formula; space group; system; measured; theory; remark; result
InGaPAs; R3m; +1.5% uniaxial strain along [11-20], other dimensions held; -; MACE-MPA-0 (machine-learned potential); -; "strain energy Es 1.926 meV/atom; stress along the uniaxial loading direction (positive for tension) 1.607 GPa"
AlInO3; R-3c, #167; at the lattice parameters of ScInO3; -; SCAN; -; mh* (harmonic average over directions) 0.637 m_e
MnNi4; I4/mmm, #139; -; -; MEAM (force field); without LO-TO splitting; maximum zone-center phonon frequency (no LO-TO splitting) 303 cm^-1
rock-salt magnesium telluride; -; -; MgTe (phase not stated): band gap 3.49 eV; PW91; -; calculated VBM–CBM gap 0.43 eV
NaGe3P3; Pmc2_1, #26; -3% (001) biaxial strain, out-of-plane dimension fixed; -; PBE+D3; -; me* 0.37 m_e
CdHgS2; P3m1; -; -; DFT (PBEsol); -; "a 4.150 Å; unit-cell edge length c 6.751 Å; density ρ 6.220 g/cm3; mean nearest-neighbor separation 2.534 Å; d_min(Hg–first shell) 2.544 Å; first-shell Hg bond distance (max.) 2.552 Å"
ordered W0.25Mo0.75Se2; Pmm2, #25; -; -; r2SCAN meta-GGA; doubtful: the result may have an error that comes from the set-up or the analysis; me* 0.88 m_e
Mn2Ni4PbGa; R-3m, #166; -; -; MACE-MPA-0 (machine-learned potential); -; V/N 13.8 Å³ per atom
NbMo3N4; P-6m2; -; -; PET-MAD-S 1.6 (machine-learned potential); without LO-TO splitting; maximum zone-center phonon frequency (no LO-TO splitting) 621 cm^-1
RhCo; R-3m, #166; -; -; PW91; not the ground state; total magnetic moment per atom 0.95 Bohr magnetons per atom
HfTi2TaSi4; Pmmm; -; -; r2SCAN meta-GGA; -; E_f -0.41 eV/atom
Ga3Al3As2Sb4; Cm, #8; -; -; SCAN; doubtful: it includes the strain energy of another functional's geometry; E_f -0.25 eV/atom
BaB6; Pm-3m; -1.5% biaxial strain in the (111) plane; -; revPBE+D3(BJ); without LO-TO splitting; maximum zone-center phonon frequency (no LO-TO splitting) 1199 cm^-1
YCoGa5; P4/mmm; +4.5% biaxial strain in the (001) plane; -; DFT (PBE); -; perpendicular strain ε⊥ along the (001) normal -2.536 %
ordered NiSi0.25Ge0.75; Pm, #6; -; -; AM05; -; density of states within about 0.2 eV of the Fermi energy 0.292 states/eV per atom
La2Zr2O7 (lanthanum zirconate); Fd-3m, #227; -2% axial strain in the [110] direction; unstrained La2Zr2O7 (Fd-3m): density 6.05 g/cm³; DFT (PBEsol); -; "density ρ 6.194 g/cm3; mean nearest-neighbor separation 2.149 Å; d_min(O–first shell) 2.074 Å; first-shell O bond distance (max.) 2.327 Å; mean ε_trans 0.563 %"